DFT results

r2SCAN gives MoO6YZn2 (Pca2_1, no. 29) (remark: the magnetic order is undecided) an abs((N_↑ − N_↓)/(N_↑ + N_↓)) at EF of 89 %. r2SCAN+rVV10 predicts that CoMoS6Ti (Pm, no. 6) has an abs((N_↑ − N_↓)/(N_↑ + N_↓)) at EF of 55 %.